Simulation summary

Compound & Space group & Case & Theory & Remark & Result \\
\hline
Co-Al compound CoAl2 & P-3m1, #164 & - & EAM (force field) & - & minimum optical phonon frequency ω_min at the Γ point (imaginary modes negative) 171.9 1/cm \\
scandium silver titanium oxide (ScAgTi2O6) & I-42m, #121 & - & r2SCAN & - & atomic volume 10.8 Å^3/atom \\
fluorite-type CoSi2 & Fm-3m & -1% biaxial strain in the (001) plane & revPBE & - & density of states within about 0.2 eV of the Fermi energy 0.351 states/eV per atom; mean carrier speed at the Fermi energy 7.352 10⁵ m/s; energy relative to the unstrained structure 1.643 meV/atom; mean in-plane stress (negative in compression) -2.031 GPa \\
vacancy-ordered double perovskite Cs2SnCl6 & Fm-3m & - & r2SCAN+SOC & - & minimum optical phonon frequency ω_min at the Γ point (imaginary modes negative) 49.37 1/cm \\
Sc3InAl2N6 & C2 & - & HSE06 & - & calculated band gap 2.50 eV \\
copper indium oxide & P4mm, #99 & - & PBE & doubtful & length of lattice vector c 3.320 angstrom \\
AlB3N4 & Pmm2, #25 & external pressure of 1.5 GPa & GFN1-xTB (tight binding) & doubtful: it relaxed to a cell whose proportions differ from the given one's by over 8% & atomic volume 10.5 Å^3/atom \\
YSeH & P-6m2, #187 & under biaxial strain of +1.5% in the (0001) plane, other dimensions fixed & PBE & - & hole effective mass (harmonic mean over directions) 0.215 mₑ; energy relative to the unstrained structure 4.742 meV/atom; mean in-plane stress (negative in compression) 3.015 GPa \\
CO2 & Fd-3m & - & PBEsol+D3(BJ) & - & formation energy per atom -0.40 eV atom⁻¹ \\
vanadium tin telluride (VSnTe4) & P3m1, #156 & - & PBE+D3(BJ) & - & mass density 6.805 g/cm³; avg. NN distance rNN 2.832 angstrom; lattice parameter a 3.940 angstrom; length of lattice vector c 12.35 angstrom; average Te-site bond length (3 nearest neighbors) 2.835 angstrom \\
Cu-Au-In compound CuAu2In3 & P3m1, #156 & - & PBEsol & - & lattice parameter a 3.428 angstrom; length of lattice vector c 12.03 angstrom; mass density 10.88 g/cm³; avg. NN distance rNN 2.717 angstrom \\
NiAg3 & Pm-3m & - & PBE & - & bulk modulus 108 GPa \\
ordered In0.75Ga0.25P0.25As0.75 & Pmm2, #25 & -0.75% axial strain in the [100] direction & PBEsol & - & longest center-to-vertex distance in the Ga coordination polyhedron 2.490 angstrom; mean transverse normal strain 0.206 % \\
ordered Ga1.5Al0.5BN3 & Cm, #8 & - & PBEsol & - & lattice parameter a 11.08 angstrom; lattice constant b 2.980 angstrom; length of lattice vector c 7.015 angstrom; mass density 5.080 g/cm³; avg. NN distance rNN 1.703 angstrom; lattice angle β of the conventional cell 105.2 ° \\
cubic perovskite SrNbO3 & Pm-3m, #221 & - & PBE & - & minimum optical phonon frequency ω_min at the Γ point (imaginary modes negative) 84.94 1/cm \\
Hf2CAl & Imm2 & - & MACE-MPA-0 (machine-learned potential) & - & minimum optical phonon frequency ω_min at the Γ point (imaginary modes negative) 86.43 1/cm \\
Ga2Al3BAs6 & P3m1, #156 & sheared by +1.5% between the [11-20] and [1-100] axes & MACE-MPA-0 (machine-learned potential) & - & energy relative to the unstrained structure 0.482 meV/atom; shearing stress 0.463 GPa \\
ordered InGa0.5Al0.5O3 & R3, #146 & - & PBEsol & without LO-TO splitting & highest Γ-point phonon frequency 652 1/cm \\
barium aluminum hafnium oxide (BaAl2HfO6) & P4/mmm, #123 & - & HSE06@PBE & - & calculated band gap 3.83 eV \\
GeSi2 & Cm, #8 & +2% axial strain in the [010] direction & PET-OMAD-S (machine-learned potential) & - & atomic volume 21.0 Å^3/atom \\
Nb2O5 & P2/m & - & PBE & - & E − E(I4/mmm) -81.98 meV/atom \\
SiC3 & Pmm2, #25 & - & PBE+D3(BJ) & - & lattice parameter a 2.804 angstrom; lattice constant b 6.432 angstrom; length of lattice vector c 5.144 angstrom; mass density 2.296 g/cm³; avg. NN distance rNN 1.548 angstrom; shortest center-to-vertex distance in the C coordination polyhedron 1.348 angstrom \\
ordered W0.5Mo0.5N & Pmm2, #25 & - & LDA & - & density of states within about 0.2 eV of the Fermi energy 0.507 states/eV per atom; mean carrier speed at the Fermi energy 5.624 10⁵ m/s \\
ordered Ga0.5Al0.5Sb & P-4m2, #115 & - & PET-OMat-S+D3(BJ) (machine-learned potential) & - & atomic volume 29.0 Å^3/atom \\